First-principles data

At the transition-state theory on HSE06-D3(BJ)//r²SCAN+rVV10 with a CCSD(T) cluster correction level, the etch step H2O2(g) → H2O (near the surface, with no covalent bond to it) + O (on its neighbour Si and a further Si), with the surface's Si-Si parted (the first reaction of H2O2 near the Si-Si back bond of (*Si)2(*SiH)SiH) on Si(100)-(2×1), with one H on each dimer atom (1.18 nm² cell) (remark: r2SCAN+rVV10 missed its lab check on barriers; another bond may react more easily) shows a log10 of the rate of passing over the activation barrier in s⁻¹ per available site, gas reactant at 1 Torr, 25 °C of -12.5, a log10 of the rate of passing over the activation barrier in s⁻¹ per available site, gas reactant at 1 Torr, 250 °C of -6.3, a log10 of the rate of passing over the activation barrier in s⁻¹ per available site, gas reactant at 1 Torr, 600 °C of -2.7, a common logarithm of the elementary-step rate constant in s⁻¹ at 25 °C, referenced to the adsorbed state of -6.1 and a common logarithm of the elementary-step rate constant in s⁻¹ at 250 °C, referenced to the adsorbed state of 1.6.